formula, system, theory, remark, electronic part (gas phase) of the Gibbs activation barrier at 25 °C [kJ/mol], continuum solvation component of the Gibbs free energy barrier at 25 °C [kJ/mol], ΔZPVE term in ΔG‡ (25 °C) [kJ/mol], ΔH_therm contribution to ΔG‡(25 °C) [kJ/mol], activation entropy term −TΔS‡ at 25 °C [kJ/mol]
the aqueous cleavage of the Si-O bond of Si(OH)3-OSi(OH)2F (a cluster model of SiO2) by water, "3 further explicit waters, in pure water, associative path", ωB97M-V/SMD//B3LYP-D4, this method missed its lab check, 93.1, -21.7, 0.7, -3.3, 7.2
"aqueous oxidation of the Si-H bond of Si-H at a corner of a ten-atom cage cut from silicon and capped with H, as on a (111) face (a cluster model of silicon) by H2SO5", "3 additional explicit water molecules, 1 M preassociated etchant, single-step oxidation", ωB97M-V/SMD//B3LYP-D4, "this method missed its lab check; B3LYP-D4 and ωB97M-V disagree, so the saddle may be misplaced; probably too high, as this functional overestimates saddles with a long O-O bond", 94.1, 3.1, -10.8, 4.6, 45.8
"rupture of the Si–O linkage of Si(OH)3–OSi(CH3)3 by aqueous F⁻, as a cluster model of a silylated oxide or low-k film", "plus 3 explicit H2O, etchant conc. 1 M, proceeding associatively", ωB97M-V/SMD//B3LYP-D4, this method missed its lab check, -104.3, 97.5, 16.9, -7.4, 72.8
Si–H bond scission by OH⁻(aq) in the SiGe model cluster SiH(GeH3)(OH)–H, "plus 3 explicit H2O, etchant conc. 1 M, proceeding associatively", ωB97M-V/SMD//B3LYP-D4, this method missed its lab check, 33.5, 12.5, -0.4, -6.4, 16.8
the aqueous cleavage of the Ge-Ge bond of GeH(GeH3)(OH)-GeH3 (a cluster model of germanium) by water (helped by H3PO4), "3 further explicit waters, etchant at 1 mol/L, direct path with no adduct", ωB97M-V/SMD//B3LYP-D4, this method missed its lab check; ωB97M-V's barriers for Ge and SiGe are far above those from measured etch rates, 128.7, -33.6, 0.1, -0.8, 55.0
"bond-cleaving attack of HF, accompanied by H3PO4, on the Si–N bond of the Si3N4 cluster model Si(NHSiH3)2(NH2)-NHSiH3 in water", "1 M pre-complexed etchant, +3 explicit H2O, associative route", ωB97M-V/SMD//B3LYP-D4, this method missed its lab check; ωB97M-V's Si-N barriers are far below those from measured etch rates, 144.4, -129.4, 6.9, -4.5, 11.6
the aqueous cleavage of the Si-N bond of Si(NHSiH3)(NH2)2-NHSiH3 (a cluster model of silicon nitride) by F⁻ with NH4⁺, "3 further explicit waters, etchant at 1 mol/L, its parts already together, associative path", ωB97M-V/SMD//B3LYP-D4, "this method missed its lab check; probably overstates the barrier, as another protonated group would leave first; ωB97M-V's Si-N barriers are far below those from measured etch rates", 89.4, -26.1, -9.7, -2.9, 6.8
H3O⁺-assisted hydrolysis of AlCl2(H2O)–OAl(OH)2(H2O) (a cluster mimicking Al2O3) at the Al–O bond in water, "3 additional explicit water molecules, 1 M etchant, hydrolysis", ωB97M-V/SMD//B3LYP-D4, "this method missed its lab check; the metal has fewer neighbors than in many solids, so may react far more easily than its film; the metal may hold too few waters; ωB97M-V's barriers on metals are below measured ones; forms with a further bridge, which can be much lower, were left out", -8.3, 50.6, -7.2, 1.5, -4.7
F⁻ attack on a Ti(OH)3-OTi(OH)3 cluster representing TiO2 with Ti–O bond rupture in aqueous medium, "explicit solvation by 6 further H2O, 1 mol dm⁻³ etchant, mechanism in which the metal first coordinates the new ligand", ωB97M-V/SMD//B3LYP-D4, "this method missed its lab check; the metal has fewer neighbors than in many solids, so may react far more easily than its film; the metal may hold too few waters; ωB97M-V's barriers on metals are below measured ones; forms with a further bridge, which can be much lower, were left out", 104.4, -65.5, -3.0, -0.4, 0.7
aqueous reaction of H3PO4 with the Ga-silicate model cluster [Ga(OH)3-OSi(OH)3]⁻ to break the Ga-O bond, "explicit solvation by 3 further H2O, 1 mol dm⁻³ etchant, mechanism in which the metal first coordinates the new ligand", ωB97M-V/SMD//B3LYP-D4, "this method missed its lab check; the metal has fewer neighbors than in many solids, so may react far more easily than its film; the metal may hold too few waters; ωB97M-V's barriers on metals are below measured ones; forms with a further bridge, which can be much lower, were left out", 121.5, -80.6, -6.6, -1.9, 4.2
the aqueous cleavage of the B-O bond of B(OH)F-OSi(OH)3 (a cluster model of borosilicate glass) by HF with H3PO4, "3 further explicit waters, etchant at 1 mol/L, its parts already together, associative path", ωB97M-V/SMD//B3LYP-D4, "this method missed its lab check; rough, as its top isn't a saddle", 57.6, 1.4, -5.9, 2.3, -7.7
the aqueous cleavage of the Sn-N bond of SnF3-NHSn(OH)3 (a cluster model of the oxidised surface of a nitride of Sn) by HF with H3O⁺, "3 further explicit waters, etchant at 1 mol/L, its parts already together, a path on which the metal first binds the new group", ωB97M-V/SMD//B3LYP-D4, "this method missed its lab check; the metal has fewer neighbors than in many solids, so may react far more easily than its film; the metal may hold too few waters; ωB97M-V's barriers on metals are below measured ones; forms with a further bridge, which can be much lower, were left out", 39.3, 60.0, -9.6, 2.3, -3.9
Si-Si bond-breaking attack of NH2O⁻(aq) on the Si(SiH3)3-SiH3 cluster model of silicon, "plus 3 explicit H2O, etchant conc. 1 M, proceeding associatively", ωB97M-V/SMD//B3LYP-D4, this method missed its lab check, -16.9, 63.5, -10.4, 2.1, 50.0
the aqueous cleavage of the Ge-H bond of GeH2(SiH3)-H (a cluster model of SiGe) by water (helped by H3PO4), "3 further explicit waters, etchant at 1 mol/L, direct path with no adduct", ωB97M-V/SMD//B3LYP-D4, this method missed its lab check; ωB97M-V's barriers for Ge and SiGe are far above those from measured etch rates, 101.1, 2.5, 1.1, -0.8, 52.5
"aqueous cleavage of the Si-Si bond of Si(OH)-Si at a corner of a ten-atom cage cut from silicon and capped with H, as on a (111) face (a cluster model of silicon) by acid hydrolysis with H3O⁺", "3 more waters included explicitly, 1 mol dm⁻³ etchant, proceeds directly with no adduct", ωB97M-V/SMD//B3LYP-D4, "this method missed its lab check; probably too high, as the hydronium must stay beside the bond", 231.5, -145.6, 6.9, -6.5, 68.0
aqueous cleavage of the Si-B bond of SiH2(OH)-BH3⁻ (a cluster model of boron-doped silicon) by water (helped by NH3), "3 more waters included explicitly, 1 mol dm⁻³ etchant, proceeds directly with no adduct", ωB97M-V/SMD//B3LYP-D4, this method missed its lab check, 18.6, 79.2, 0.3, -2.5, 53.2
aqueous H2O2 with HF oxidizing the Ge-Ge bond of the germanium model cluster Ge(OH)3-GeH3, "stepwise oxidation mechanism, with 3 additional explicit waters, etchant as a preformed complex at 1 M", ωB97M-V/SMD//B3LYP-D4, "this method missed its lab check; B3LYP-D4 and ωB97M-V disagree, so the saddle may be misplaced; ωB97M-V's barriers for Ge and SiGe are far above those from measured etch rates", 22.6, 50.8, -0.3, 0.9, 51.7
F⁻ attack on a GeH2(SiH3)-SiH3 cluster representing SiGe with Ge–Si bond rupture in aqueous medium, "no extra explicit waters, [etchant] = 1 mol/L, direct path with no adduct formed", ωB97M-V/SMD//B3LYP-D4, "this method missed its lab check; rough, as its top isn't a saddle; with so few waters the barrier may be far off; ωB97M-V's barriers for Ge and SiGe are far above those from measured etch rates", -65.1, 145.0, -5.0, 1.6, 18.2
HF-induced Hf–N bond rupture in the oxidized hafnium nitride surface model Hf(OH)3-NH2 under aqueous conditions, "explicit solvation by 3 further H2O, 1 mol dm⁻³ etchant, mechanism in which the metal first coordinates the new ligand", ωB97M-V/SMD//B3LYP-D4, "this method missed its lab check; the metal has fewer neighbors than in many solids, so may react far more easily than its film; the metal may hold too few waters; ωB97M-V's barriers on metals are below measured ones", 49.5, -8.8, 4.8, -3.8, 8.8
the aqueous cleavage of the Sn-N bond of Sn(OH)3-NHSn(OH)3 (a cluster model of the oxidised surface of a nitride of Sn) by HCl, "3 further explicit waters, etchant at 1 mol/L, its parts already together, a path on which the metal first binds the new group", ωB97M-V/SMD//B3LYP-D4, "this method missed its lab check; the metal has fewer neighbors than in many solids, so may react far more easily than its film; the metal may hold too few waters; ωB97M-V's barriers on metals are below measured ones; forms with a further bridge, which can be much lower, were left out", 46.7, 15.9, 4.0, -3.8, 8.1
"aqueous cleavage of the Zn-O bond of Zn(OH)(H2O)2-OZn(OH)(H2O)2 (a cluster model of an oxide of In, Ga, Zn or Sn, such as IGZO or ITO) by water (helped by NH3)", "3 additional explicit water molecules, 1 M etchant, hydrolysis", ωB97M-V/SMD//B3LYP-D4, "this method missed its lab check; the metal has fewer neighbors than in many solids, so may react far more easily than its film; the metal may hold too few waters; ωB97M-V's barriers on metals are below measured ones; forms with a further bridge, which can be much lower, were left out", 27.1, 34.0, -5.1, -1.0, 2.3
the aqueous cleavage of the Ga-N bond of GaF2(H2O)-NHGa(OH)2(H2O) (a cluster model of GaN) by acid hydrolysis with H3O⁺, "3 further explicit waters, etchant at 1 mol/L, hydrolysis", ωB97M-V/SMD//B3LYP-D4, "this method missed its lab check; the metal has fewer neighbors than in many solids, so may react far more easily than its film; the metal may hold too few waters; ωB97M-V's barriers on metals are below measured ones; forms with a further bridge, which can be much lower, were left out", 112.3, -30.2, -3.8, -2.7, 4.1
oxidative reaction of H2O2 with the Si–H bond of Si(GeH3)(SiH3)2–H (a molecular model of SiGe) in aqueous medium, "stepwise oxidative pathway, 1 M etchant, 3 added explicit waters", ωB97M-V/SMD//B3LYP-D4, this method missed its lab check, 74.4, 29.0, -6.4, 2.6, 46.1
the aqueous cleavage of the B-O bond of [BF3-OSiH3]⁻ (a cluster model of borosilicate glass) by water (helped by H3PO4), "3 further explicit waters, etchant at 1 mol/L, direct path with no adduct", ωB97M-V/SMD//B3LYP-D4, this method missed its lab check, 35.5, 35.9, 2.4, 4.9, 42.5
aqueous Si-Ge scission with HF2⁻ as the etching species (Si(GeH3)(OH)2-GeH3 cluster for SiGe), "plus 4 explicit H2O, etchant conc. 1 M, proceeding associatively", ωB97M-V/SMD//B3LYP-D4, this method missed its lab check; ωB97M-V's barriers for Ge and SiGe are far above those from measured etch rates, -104.9, 80.5, 10.7, -2.3, 59.1
aqueous reaction Si(NH2)2NH(SiH2NH)3 (ring cluster model of silicon nitride) + HF2⁻ with Si–N cleavage at Si(NH2)2-NH, "plus 3 explicit H2O, etchant conc. 1 M, proceeding associatively", ωB97M-V/SMD//B3LYP-D4, "this method missed its lab check; probably overstates the barrier, as another protonated group would leave first; ωB97M-V's Si-N barriers are far below those from measured etch rates", 84.4, -7.9, -13.0, -2.6, 3.4
the aqueous cleavage of the Si-H bond of Si(OSiH3)(SiH3)2-H (a cluster model of silicon's native oxide) by HF2⁻, "3 further explicit waters, etchant at 1 mol/L, associative path", ωB97M-V/SMD//B3LYP-D4, this method missed its lab check, -44.8, 48.2, 3.6, 0.2, 56.4
Ti–O bond cleavage in Ti(OH)2F-OTi(OH)3 (a cluster model of TiO2) by HF in aqueous solution, "explicit solvation by 3 further H2O, 1 mol dm⁻³ etchant, mechanism in which the metal first coordinates the new ligand", ωB97M-V/SMD//B3LYP-D4, "this method missed its lab check; the metal has fewer neighbors than in many solids, so may react far more easily than its film; the metal may hold too few waters; ωB97M-V's barriers on metals are below measured ones; forms with a further bridge, which can be much lower, were left out", 110.5, -70.3, 5.8, -3.6, 6.5
"HF-induced rupture of the Zn–O bond of Zn(OH)(H2O)2–OIn(OH)2(H2O) in aqueous medium (cluster representing an oxide of In, Ga, Zn or Sn, like IGZO or ITO)", "explicit solvation by 3 further H2O, 1 mol dm⁻³ etchant, mechanism in which the metal first coordinates the new ligand", ωB97M-V/SMD//B3LYP-D4, "this method missed its lab check; the metal has fewer neighbors than in many solids, so may react far more easily than its film; the metal may hold too few waters; ωB97M-V's barriers on metals are below measured ones; forms with a further bridge, which can be much lower, were left out", 64.1, -25.4, -3.3, -0.2, 1.1
"the aqueous cleavage of the Si-O bond of Si-OH at a corner of the cube Si8O12, whose other corners bear H (a cluster model of SiO2) by water", "3 further explicit waters, in pure water, associative path", ωB97M-V/SMD//B3LYP-D4, this method missed its lab check, 66.6, -30.9, 9.8, -4.6, 56.7
the aqueous cleavage of the Ga-N bond of GaCl2(H2O)-NHGa(OH)2(H2O) (a cluster model of GaN) by HF, "3 further explicit waters, etchant at 1 mol/L, a path on which the metal first binds the new group", ωB97M-V/SMD//B3LYP-D4, "this method missed its lab check; the metal has fewer neighbors than in many solids, so may react far more easily than its film; the metal may hold too few waters; ωB97M-V's barriers on metals are below measured ones; forms with a further bridge, which can be much lower, were left out", 47.7, 9.4, -4.4, -2.5, 6.7
Al–As bond cleavage in AlCl2(H2O)-AsH2 (a cluster model of AlAs) by HF in aqueous solution, "3 more waters included explicitly, 1 mol dm⁻³ etchant, proceeds directly with no adduct", ωB97M-V/SMD//B3LYP-D4, "this method missed its lab check; the metal has fewer neighbors than in many solids, so may react far more easily than its film; the metal may hold too few waters; ωB97M-V's barriers on metals are below measured ones", 78.1, 0.6, -8.1, 1.8, -5.1